DFT results

compound; symmetry; system; method; remark; result
Al2GaP2As; I4mm; -; WC; doubtful: it includes the strain energy of another functional's geometry; ΔH_f -0.2 eV per atom
C5H5BrClN; Pca2_1; at 0.5 GPa; HLE16; doubtful; electron effective mass 6.41 m_0
ordered PbZnSe0.5Te0.75S0.75; Pm; -; HSE; doubtful: the cells may differ in a second way, such as a distortion that only some of them made, so their differences needn't come from the stated change; calculated E_g^dir 1.097 eV
ordered FeI2.5Br0.5; Cm; on the lattice of Ir2I5Br; HSE; -; magnetic moment 1.2 Bohr magnetons per atom
C14H10N2; P2_1/c; at 1 GPa; r²SCAN+D3(BJ); -; lowest zone-center optical phonon frequency (negative if imaginary) 62.40 cm-1
Ti7W6O30; P3; -; HSE; -; average DOS within approximately ±0.4 eV of the Fermi level 0.182 states/eV per atom
titanium vanadium tin oxide Ti5VSn2O2; Amm2; at 9 GPa; GGA-PBEsol; -; mean atomic volume 14 Å^3/atom
alpha-O; C2/m; started as C2/m; DD-RSH-CAM; -; magnetic moment 1.0 Bohr magnetons per atom
ordered HgSe0.75S0.25; P-1; -; r²SCAN+D3(BJ); doubtful: the cells may differ in a second way, such as a distortion that only some of them made, so their differences needn't come from the stated change; optical reflectivity at a wavelength of 589 nm 30.16 %
ordered ZnS0.5Se0.5; Cm; -1% uniaxial strain along [100]; HSE06@PBE; -; calculated bandgap energy 2.7 eV
changchengite (IrBiS); -; -2.4% uniaxial strain along [001]; HSE; doubtful; hole conductivity effective mass (directional harmonic mean) 0.361 m_0
silver zinc fluoride Ag2ZnF4; I4/mmm; -; GW (G₀W₀@HSE06); -; calculated bandgap energy 4.5 eV
In2Si5; R-3m; -; PET-OMat-S (machine-learned potential); without LO-TO splitting; top zone-centre optical mode 334 cm-1
Pd2AgCu3 intermetallic; Fddd; -; r²SCAN+D3(BJ); -; calculated bandgap energy 0.0 eV
Li8Pb; I4/mmm; -; GGA-PBEsol; -; "mass density 2.486 g/cm3; mean nearest-neighbor separation 2.809 Å; lattice constant a 8.707 Å; cell length c 4.629 Å; average distance from the Pb site to its 12 nearest neighbors 2.967 Å"
ordered KIn0.5Ga0.5Te2; I-4; I-4 order with 33% unlike pairs; MS-PBEl; doubtful: it includes the strain energy of another functional's geometry; ΔH_f -0.7 eV per atom